Calculated properties

According to PBE0-D3(BJ)//ωB97X-D3(BJ), the reactant complex of the gas-phase oxidative addition Ru(cod)(CO)2 + CH3CH2I → Ru(C2H5)(cod)I(CO)2 (singlet; cod: 1,5-cyclooctadiene) (remark: not checked against measurements) has a ΔH(298 K) relative to separated reactants of -69.9 kJ/mol.
At the r²SCAN level, an O atom (bonded to 3 Ga; 2.63 Å from the defect) at interstitial H (charge -1; as a hydroxyl; nearest metals Ga at 2.4 Å, Ga at 2.4 Å, Ga at 2.5 Å, In at 2.6 Å and Ga at 3.1 Å) in amorphous In-Ga oxide (In:Ga = 1:2) (remark: such values missed their lab check; a learned potential made the glass; metals trap two of the electrons, and in HSE06 such forms are almost never as stable as charge +1; includes a lasting rearrangement of the glass) shows a nuclear quadrupole coupling constant C_Q of ¹⁷O of 5.52 MHz and an asymmetry ηQ of the quadrupole coupling tensor of 0.56.
At the ωB97X-D3(BJ) level, gaseous Hf(NHMe)(NMe2)3 (name: tris(dimethylamido)(methylamido)hafnium) shows a smallest hafnium–nitrogen internuclear separation (central atom to ligand) of 2.041 Å, a maximum Hf–N distance (central atom to ligand) of 2.056 Å, a minimum bond angle θ(N–Hf–N) of 108 degrees and a largest angle subtended at Hf by two N atoms of 111 degrees.
According to r²SCAN on r²SCAN+rVV10 geometries, a slab model of the orthorhombic Pca21 Hf₀.₅Zr₀.₅O₂ (111) surface (free-standing, 6 cation layers) (polar axis c, Hf and Zr in alternate planes, with 1 × (OH⁻ added on the positive face and H⁺ added on the negative face), doped with 1 Ge for Hf per 45 Å² cell, dopants in the outermost cation layer at the polarization's negative face) (remark: not checked against measurements; includes a lasting rearrangement of the host) has a solution energy E_sol of Ge from rutile-type GeO₂, with release of monoclinic HfO₂ of 0.473 eV per Ge.
According to G0W0@ωB97X-D3(BJ)//ωB97X-D3(BJ), gaseous Hf(MeCp)2Me (name: methylbis(methylcyclopentadienyl)hafnium) (remark: not checked against measurements) has an IE of occupied level 1, numbered from the top with degenerate levels merged of 5.4 eV, an IE of occupied level 2, numbered from the top with degenerate levels merged of 8.4 eV, an IE of occupied level 3, numbered from the top with degenerate levels merged of 8.6 eV, an IE of occupied level 4, numbered from the top with degenerate levels merged of 8.9 eV, an IE of occupied level 5, numbered from the top with degenerate levels merged of 9.1 eV and an IE of occupied level 6, numbered from the top with degenerate levels merged of 12.5 eV.
At the r²SCAN+rVV10 level, the reaction AsH2C(CH3)3(g) + CH3* → AsHC(CH3)3* + CH4(g) (exchange with a surface group; the molecule's H atom bonds to the surface group's C atom, and the rest of the molecule stays on the surface) at a surface In atom on InAs (110) surface, otherwise clean (a neighbouring As bears H, 1.57 nm² cell) shows a ΔE_ZPE of the intrinsic activation barrier (adsorbed state → TS) of -0.08 eV, a ZPE contribution to the saddle-point energy relative to the separated reactants of -0.06 eV, a change in zero-point energy on adsorption, before reaction of 0.01 eV and a zero-point correction to ΔE_rxn, from the separated reactants to the separated products of 0.04 eV.
At the harmonic transition-state theory on rev-vdW-DF2 level, the reaction Ru(dmpd)2* → Ru(CH3C(CH)CHC(CH2)CH3)(dmpd)* + H* on Ru(0001) precovered with 3.8 NH per nm² (1.59 nm² cell, dmpd: 2,4-dimethylpentadienyl) (remark: this method missed its lab check on clean surfaces' barriers; any barrier to entering the layer is left out; may be too fast, as any rise to the separated fragments isn't counted) shows a log10 of the reactive sticking coefficient at 300 °C, neglecting site blocking by the layer of 0.0.
According to ωB97M-V/SMD//B3LYP-D4 with no outer waters, Co(C₂O₄)₂(H₂O)₂⁻ (aq) (octahedral, singlet, ligand bound by 4 carboxyl O; ligand, in any protonation state: oxalate) has an IAO charge on Co of 1.45 e, a mean intrinsic atomic orbital charge per oxalate ligand of -1.41 e, a mean q_IAO per H₂O ligand of 0.18 e and an IAO charge on the most positive H of 0.447 e.
At the r²SCAN level, an O atom (bonded to 1 In and 4 Zn; to 2 In and 2 Zn without the defect; 3.71 Å from the defect) at interstitial H (charge -1; as a hydroxyl; nearest metals Zn at 2.2 Å, Zn at 2.4 Å, In at 2.5 Å, Zn at 2.7 Å and In at 2.7 Å) in non-crystalline In–Ga–Zn oxide with [In]:[Ga]:[Zn] = 5:1:6 (remark: not checked against measurements; a learned potential made the glass; it may ionize in a larger cell; metals trap two of the electrons, and in HSE06 such forms are almost never as stable as charge +1; without the cell's charged background, about 0.2 eV higher per unit of positive charge; with the core hole its sign may differ) shows an initial-state O 1s core-level binding energy shift relative to the O average in the defect-free film of -0.01 eV and a defect-induced initial-state shift in the O 1s binding energy of the same atom of -0.28 eV.
At the r²SCAN level, the vacancy-C pair (VO–CO) in β-Ga₂O₃ (C2/m, monoclinic) (on the O site with 3 Ga neighbours at a mean 1.91 Å and the O site with 4 Ga neighbours at a mean 2.01 Å, net spin 1 μB at charge -1 and 0 μB at charge -2, in a metastable form at charge -2) (remark: one charge is never the lowest (negative U); such values missed their lab check) shows a relaxation energy in charge state -1, from the equilibrium geometry of charge state -2 of 0.96 eV, a Huang–Rhys factor for lattice relaxation after the charge-state change -2 → -1, evaluated in charge state -1 of 30, an effective phonon energy at charge -1, -1/-2 configuration coordinate of 26 meV, a relaxation energy in charge state -2, from the equilibrium geometry of charge state -1 of 0.87 eV, a Huang–Rhys factor for lattice relaxation after the charge-state change -1 → -2, evaluated in charge state -2 of 26 and an effective phonon energy at charge -2, -1/-2 configuration coordinate of 26 meV.
According to GGA-PBEsol, the band of the O-H stretch of weakly hydrogen-bonded OH bonded to Ru and Si (one mode per cell) at the reacting site after the step Ru(chd)(CO)3 → Ru(chd)(CO)2* + CO (chd = 1,3-cyclohexadiene) on α-cristobalite SiO₂(101) with a single-silanol density of 4.9 nm⁻² (1.6 nm² cell) (remark: not checked against measurements; the product may have lower forms) has an infrared intensity I⊥ (per cell, field perpendicular to the surface plane) of 1.2 km/mol.
According to RPBE, a single Bi adatom on the Al(111) surface (unreacted with the surface) (remark: the same calculation in r2SCAN+rVV10 missed its lab check) has an Eb = E_slab + E_atom − E_slab+atom of 2.52 eV.
At the r²SCAN level, the recoil ejection of InCl from the surface of reconstructed OH-terminated amorphous InGaZnO₄ surface with 0.9 HCl/nm² added (kick along the outward normal to the group InCl as a whole, which has 5 In-O bonds to the surface and whose In lies 1.94 Å below the highest atom, 1.16 nm² cell at 0 K) (remark: not checked against measurements; a learned potential made the glass) shows a single-point removal energy of neutral InCl with no geometry optimization of 8.14 eV.
At the r²SCAN level, Hf-substituted cubic SrTiO₃ (Pm-3m) ([Hf] = 2.1×10²¹ cm⁻³, 12.5% of Ti sites) (periodic array of neutral dopants, at the undoped r2SCAN lattice, no spin-orbit coupling) (remark: the same calculation in HSE06 missed its lab check; forms that distort the whole host were lower) shows a calculated doping-induced band gap change between the host-like band edges of 0.102 eV.
At the r²SCAN on HSE06 geometries level, the Zr-Y pair (ZrHf–YHf) in monoclinic HfO₂ (charge +1, spin 1, about C1 symmetry, nucleus: Hf with 7 O at 2.06 to 2.18 Å, 2.17 Å from the atom with the most spin) shows a net unpaired spin inside the atomic Voronoi polyhedron of -0.015 electrons.
At the r²SCAN level, an O atom (bonded to 1 Ga and 2 Zn; 2.84 Å from the defect) at an O vacancy holding two H (charge 0; as two H on metals; the missing O was bonded to 1 In and 2 Ga; nearest metals In at 1.9 Å, Ga at 2.0 Å, Ga at 2.5 Å, Ga at 3.2 Å and Ga at 3.6 Å) in non-crystalline In–Ga–Zn oxide with [In]:[Ga]:[Zn] = 2:3:1 (remark: such values missed their lab check; a learned potential made the glass; includes a lasting rearrangement of the glass) shows a nuclear quadrupole coupling constant C_Q of ¹⁷O of 3.62 MHz and an asymmetry ηQ of the quadrupole coupling tensor of 0.67.